aqueous cleavage of the Ge-O bond of GeH2(GeH3)-OH (a cluster model of germanium) by F⁻, 3 added explicit waters, c(etchant) = 1 mol/L, along the associative path / r2SCAN-D4/SMD//B3LYP-D4 (remark: this method missed its lab check; the change with temperature is unreliable; rough, as its top isn't a saddle) / log10 of the Eyring rate per bond in s⁻¹ (80 °C, 1 mol/L of etchant): 0.4
hydrolysis of Si(CH$_3$)(NH$_2$)$_2$–NHSiH$_3$ (a cluster mimicking SiCN) at the Si–N bond promoted by H$_3$PO$_4$(aq), 3 added explicit waters, c(etchant) = 1 mol/L, along the associative path / PBE0-D3(BJ)/SMD//B3LYP-D4 (remark: this method missed its lab check; the change with temperature is unreliable; probably overstates the barrier, as another protonated group would leave first; ωB97M-V's Si-N barriers are far below those from measured etch rates) / log10 of the Eyring rate per bond in s⁻¹ (80 °C, 1 mol/L of etchant): 6.4 / log10 of the Eyring rate per bond in s⁻¹ (160 °C, 1 mol/L of etchant): 7.5